First-principles data

1. orthorhombic RuB2, (1 0 0) face, 5.7 Å film: DFT (PBEsol) D(E) averaged from about 0.2 eV below to about 0.2 eV above EF 0.358 states/eV per atom
2. Cs2MoOF5 [I4mm], (1 0 0) face, 9.7 Å film: DFT (r2SCAN) EA 3.45 eV
3. Pt2B [P6_3/mmc], chlorine dopant on a boron site (Cl_B), 1 in 8: DFT (PBEsol) D(E) averaged from about 0.4 eV below to about 0.4 eV above EF 0.440 states/eV per atom
4. NaBGeO4 [I-4]: DFT (PBEsol) lowest Γ-point phonon frequency excluding acoustic modes (imaginary reported as negative) 158.8 1/cm
5. Cs6AgAuO2 [P-6m2]: DFT (r2SCAN) formation energy per atom -0.78 eV per atom
6. CuAlSTe [Cc]: DFT (r2SCAN) lattice constant a 8.004 angstrom, b 8.002 angstrom, unit cell dimension c 6.828 angstrom
7. W2ReMoS6Se2, sheet: DFT (r2SCAN) formation energy per atom -0.72 eV per atom
8. Au6Ag2Ge [Cmmm], (0 1 0) face, 14.1 Å film: HISS WF 4.91 eV
9. Y5Ge3 [P6_3/mcm], cadmium dopant on a germanium site (Cd_Ge), 1 in 12: DFT (r2SCAN) lattice constant a 8.522 angstrom, unit cell dimension c 6.486 angstrom, doped-site bond distance d_avg, averaged over the 11 nearest neighbours 3.268 angstrom, change in average atomic volume 1.345 %
10. BaCd, thin (110)-oriented layer, about 9 Å thick, with Y for the outermost Ba: DFT (PBEsol) mean NN distance 3.294 angstrom, distance between the outermost atomic planes 5.462 angstrom, distance from a substituent to the closest unsubstituted atom of the slab 3.158 angstrom
11. Cs3NaS2 [P-4m2]: DFT (LDA) computed VBM–CBM gap 1.54 eV
12. Nb3VCu8 [C2/m]: PET-OMat-S (machine-learned potential) formation energy per atom 0.12 eV per atom
13. ordered Sn0.25Ge0.75Te [R3m], neutral germanium vacancy (V_Ge), 32-atom cell, from the pure elements: DFT (r2SCAN) defect formation enthalpy ΔHf 0.33 eV
14. ordered CoAl0.5Ga0.5 [Fm-3m]: DFT (PBEsol) V/N 11.3 Å^3/atom
15. AuNiSb [F-43m], (1 1 0) face, 4.2 Å film: DFT (PBEsol) E_surf 1.06 J m⁻²
16. PdAuAg, thin (100)-oriented layer, about 9 Å thick (on the ordered crystal's own axes), with Cu for the outermost Ag: DFT (PBEsol) WF 5.12 eV
17. Ta2MoMn [P4/mmm]: DFT (r2SCAN) lattice constant a 3.136 angstrom, unit cell dimension c 6.290 angstrom, theoretical density 13.77 g/cc, mean NN distance 2.702 angstrom, minimum nearest-neighbour distance 2.685 angstrom
18. Y3CBi [P6_3/mmc]: SevenNet-l3i5 (machine-learned potential) (remark: without LO-TO splitting) highest Γ-point phonon frequency 494 1/cm
19. LaYP2 [R-3m]: MACE-MPA-0 (machine-learned potential) (remark: without LO-TO splitting) highest Γ-point phonon frequency 284 1/cm
20. La3RhAu, thin (110)-oriented layer, about 12 Å thick (on the ordered crystal's own axes): HSE12 WF 2.81 eV
21. Ta2Ir2AlSb [I-42d], (1 1 0) face, 6.4 Å film: DFT (r2SCAN) E_surf 2.36 J m⁻²
22. Rb2TiBr4I2 [C2/m], (0 1 0) face, 7.5 Å film: DFT (PBEsol) VBM depth below vacuum 6.12 eV
23. ordered Cs2CaCl2I0.5Br1.5 [Amm2]: MACE-MPA-0 (machine-learned potential) formation energy per atom -2.18 eV per atom
24. YInAl2N4 [I-4], neutral N vacancy, 40-atom cell, from the pure elements: DFT (r2SCAN) defect formation enthalpy ΔHf 3.67 eV
25. ordered HfSnS3.5Se0.5 [Pm], neutral sulfur vacancy (V_S) (site 6 of 7), 24-atom cell: DFT (PBEsol) computed ε(lowest unoccupied) − ε(highest occupied) 0.092 eV
26. Hf3Ti2In, thin (010)-oriented layer, about 13 Å thick ({110} on the underlying tetragonal axes): hybrid DFT (HSE06) D(E) averaged from about 0.2 eV below to about 0.2 eV above EF 1.122 states/eV per atom
27. Nb2VRu6Zn3 [Immm]: DFT (PBEsol) polycrystalline longitudinal sound velocity 5.893 km s⁻¹, polycrystalline transverse sound velocity 2.881 km s⁻¹, Debye temperature derived from elastic moduli 401.0 K
28. 3R-MoS2, rhodium dopant on a molybdenum site (Rh_Mo), 1 in 16: DFT (PBEsol) net spin magnetization integrated over the cell 2.929 Bohr magnetons, largest single-site spin moment (m_max) 0.589 Bohr magnetons
29. Ti2CuAl3 [P6_3/mmc]: DFT (r2SCAN) D(E) averaged from about 0.4 eV below to about 0.4 eV above EF 0.533 states/eV per atom, spin polarization P close to the Fermi level -32.05 %, largest single-site spin moment (m_max) 0.728 Bohr magnetons
30. ordered Sn0.0625Ge0.75Si0.1875 [Pm], aluminum dopant on a germanium site (Al_Ge) (site 9 of 12), 1 in 24: r2SCAN+rVV10 (remark: doubtful: it includes the strain energy of another functional's geometry) substitution energy E_sub 0.38 eV
31. Co2PdPtNi5 [Cm]: DFT (PBEsol) total magnetic moment per atom 0.85 μ_B/atom
32. Ca3InNSb2 [Immm], Te substituting for Sb, 1 in 10: DFT (LDA) (remark: doubtful: it includes the strain energy of another functional's geometry) substitution energy E_sub -1.15 eV